DFT results

cubic boron nitride, B vacancy defect (Vac_B), charge -1, spin 1, about Cs symmetry, nucleus: B with 4 N at 1.49 to 1.58 Å, 3.06 Å from the atom with the most spin | DD-PBE0 on HSE06 geometries | isotropic ¹¹B hyperfine coupling a -6.03 MHz | axial ¹¹B hyperfine coupling b (A∥ = a + 2b) 0.83 MHz | quadrupole coupling eQVzz/h of ¹¹B -0.86 MHz | net spin on the atom (in its Voronoi cell) -0.006 electrons